mBEEF gives InRh3 (space group P63/mmc, hexagonal) an average DOS within approximately ±0.2 eV of the Fermi level of 0.696 states/eV per atom.
DFT-HSE06 predicts that VW3C2N2 (space group R-3m, rhombohedral) has an average DOS within approximately ±0.2 eV of the Fermi level of 0.483 states/eV per atom.
WC gives HfCu3S4 (space group P-43m) (remark: doubtful: the average over energy may be far from the value at the Fermi level itself, and can even change the other way) an average DOS within approximately ±0.2 eV of the Fermi level of 1.012 states/eV per atom.
DFT-HSE06 predicts that C15 Cr2Nb (space group Fd-3m, cubic) (uniaxial strain ∥ [110]: +1.2%) (remark: doubtful: this method may have relaxed the cell to another structure than the given one) has an average DOS within approximately ±0.2 eV of the Fermi level of 0.479 states/eV per atom, an E_strain of -3.658 meV atom⁻¹ and a uniaxial stress (tension positive) of -5.967 GPa.